Simulation summary

amorphous ternary oxide containing gallium and zinc in a mole ratio of 5 to 1, O atom (neighbours Ga at 1.80 Å (which has 3 O), Ga at 1.82 Å (4 O); 3.53 Å from the defect) at an O vacancy holding one H (charge 0; as H on metal; the missing O was bonded to 3 Ga; nearest metals Ga at 1.8 Å, Ga at 1.9 Å, Ga at 2.5 Å, Ga at 3.0 Å and Zn at 3.0 Å) by LAK on r2SCAN geometries (remark: a learned potential made the glass; this form is never the stable one in HSE06) → net s spin on the atom (in its PAW sphere) 0.006 electrons, net p spin on the atom (in its PAW sphere) 0.145 electrons
a-InGaZnO₄ at a low density of 4.75 g/cm³, H atom (neighbours Zn at 1.77 Å (which has 3 O), In at 1.88 Å (4 O); nearest O at 2.80 and 2.83 Å) at an O vacancy with one H 3.1 Å away (charge 0; as H on metal; the missing O was bonded to 1 In, 1 Ga and 1 Zn; the metals nearest to the vacant site are In at 1.7 Å, Zn at 2.2 Å, Zn at 3.2 Å, In at 3.4 Å and Ga at 3.4 Å) by LAK on r2SCAN geometries (remark: a learned potential made the glass; this form is never the stable one in HSE06) → net s spin on the atom (in its PAW sphere) 0.006 electrons
amorphous In-Ga oxide (In:Ga = 1:5), Ga atom (neighbours O at 1.82, 1.85, 1.91 and 2.04 Å; nearest metal Ga at 2.98 Å; 4.96 Å from the defect) at an O vacancy holding one H (charge 0; as H on metal; the missing O was bonded to 3 Ga; nearest metals Ga at 1.9 Å, Ga at 1.9 Å, Ga at 2.5 Å, Ga at 3.3 Å and Ga at 3.5 Å) by r²SCAN (remark: a learned potential made the glass; this form is never the stable one in HSE06) → net s spin on the atom (in its PAW sphere) 0.013 electrons, net p spin on the atom (in its PAW sphere) 0.026 electrons, net d spin on the atom (in its PAW sphere) 0.013 electrons
amorphous ternary oxide containing indium and gallium in a mole ratio of 1 to 2, In atom (neighbours O at 2.04, 2.05, 2.08 and 2.13 Å; nearest metal Ga at 3.12 Å; 5.6 Å from the defect) at an O vacancy (charge +1; the missing O was bonded to 1 In and 2 Ga; nearest metals Ga at 2.0 Å, In at 2.0 Å, Ga at 2.5 Å, Ga at 3.0 Å and Ga at 3.4 Å) by r²SCAN (remark: a learned potential made the glass; this form is never the stable one in HSE06) → net s spin on the atom (in its PAW sphere) 0.003 electrons, net p spin on the atom (in its PAW sphere) 0.001 electrons, net d spin on the atom (in its PAW sphere) 0.001 electrons
amorphous ternary oxide containing gallium and zinc in a mole ratio of 2 to 1, Ga atom (neighbours O at 1.80, 1.82, 1.86 and 1.88 Å; nearest metal Zn at 2.72 Å; 4.77 Å from the defect) at an O vacancy holding one H (charge 0; as H on metal; the missing O was bonded to 2 Ga and 2 Zn; nearest metals Ga at 1.8 Å, Ga at 2.0 Å, Zn at 2.1 Å, Zn at 2.7 Å and Zn at 2.8 Å) by r²SCAN (remark: a learned potential made the glass; this form is never the stable one in HSE06) → net s spin on the atom (in its PAW sphere) 0.003 electrons, net p spin on the atom (in its PAW sphere) 0.002 electrons, net d spin on the atom (in its PAW sphere) 0.001 electrons
amorphous In-Ga-Zn oxide (In:Ga:Zn = 2:1:2), O atom (neighbours Zn at 1.90 Å (which has 3 O), Zn at 1.99 Å (4 O), Zn at 2.03 Å (5 O), In at 2.40 Å (5 O); 2.14 Å from the defect) at an O vacancy with one H 3.8 Å away (charge 0; as H on metal; the missing O was bonded to 2 In and 1 Zn; the metals nearest to the vacant site are Zn at 1.6 Å, Ga at 1.8 Å, Zn at 2.2 Å, Zn at 3.1 Å and In at 3.1 Å) by HSE06 on r2SCAN geometries (remark: a learned potential made the glass; this form is never the stable one in HSE06) → net s spin on the atom (in its PAW sphere) 0.004 electrons, net p spin on the atom (in its PAW sphere) 0.055 electrons
amorphous In-Ga oxide (In:Ga = 3:1), In atom (neighbours O at 2.11, 2.14, 2.16 and 2.21 Å; nearest metal In at 2.90 Å; 2.14 Å from the defect) with the most spin in its sphere at an O vacancy with one H 3.4 Å away (charge 0; as H on metal; the missing O was bonded to 2 In and 1 Ga; the metals nearest to the vacant site are In at 2.0 Å, In at 2.1 Å, In at 3.4 Å, In at 3.5 Å and In at 3.7 Å) by HSE06 on r2SCAN geometries (remark: a learned potential made the glass; this form is never the stable one in HSE06) → net s spin on the atom (in its PAW sphere) 0.097 electrons, net p spin on the atom (in its PAW sphere) 0.064 electrons, net d spin on the atom (in its PAW sphere) 0.010 electrons
amorphous ternary oxide containing gallium and zinc in a mole ratio of 1 to 1, Ga atom (neighbours O at 1.81, 1.85 and 1.86 Å; H at 1.80 Å; nearest metal Zn at 2.86 Å; 1.65 Å from the defect) at an O vacancy holding one H (charge 0; as H on metal; the missing O was bonded to 2 Ga and 1 Zn; nearest metals Ga at 1.7 Å, Ga at 1.9 Å, Zn at 2.3 Å, Zn at 3.0 Å and Zn at 3.3 Å) by HSE06 on r2SCAN geometries (remark: a learned potential made the glass; it may ionize in a larger cell; this form is never the stable one in HSE06) → net s spin on the atom (in its PAW sphere) 0.052 electrons, net p spin on the atom (in its PAW sphere) 0.055 electrons, net d spin on the atom (in its PAW sphere) 0.012 electrons